Simulation summary

Task: estimate the r²SCAN result for a Si dangling bond (backed by two Ge and one O) with added Cl near the interface of HfO2/SiO2 on Si0.75Ge0.25(001) strained to Si (Si0.75Ge0.25 side of interface 4, the lower (001) face of Si0.75Ge0.25 against SiO2, 0.4 Å in) (remark: one site in one model; the site was built around H, so may be tight; a lower structure may be missing; not checked against measurements).
Answer: ΔE(passivation) with Cl2 molecules as the source or sink of atoms, for ε_F at midgap in Si0.75Ge0.25 (negative values exothermic) -3.19 eV and passivation reaction energy (negative if exothermic) from HCl, releasing 1/2 H2 (Fermi level at mid-gap of Si0.75Ge0.25) -2.22 eV